Calculated properties

(CH₃)₂NNH₂* → CH₃N(CH₂)NH₂* + H* on Mo(110) precovered with 8.0 Cl/nm², 1.12 nm² cell | harmonic transition-state theory on optB88-vdW//rev-vdW-DF2 (remark: the same calculation in rev-vdW-DF2 missed its lab check on clean surfaces' barriers; the barrier may be too high, as the path starts above the reactants' lowest state; may be too fast, as any rise to the separated fragments isn't counted) | log10 of the reactive uptake coefficient at 300 °C, excluding site blocking by the layer -10.6
reaction N2H4* → 2 NH2* on Ru(0001) precovered with 1.3 cod per nm², 1.59 nm² cell, cod: 1,5-cyclooctadiene | harmonic transition-state theory on RPBE//rev-vdW-DF2 (remark: any barrier to entering the layer is left out) | log10 of the reactive uptake coefficient at 300 °C, excluding site blocking by the layer -2.6
dissociation of adsorbed CH₃CH₂I into C₂H₅* and I* on Rh(111) bearing 1.3 hexafluoroacetylacetonate per nm², 1.57 nm² cell, hfac: hexafluoroacetylacetonate | harmonic transition-state theory on rev-vdW-DF2 (remark: this method missed its lab check on clean surfaces' barriers; any barrier to entering the layer is left out; further bonds break past the saddle) | log10 of the reactive uptake coefficient at 300 °C, excluding site blocking by the layer 0.0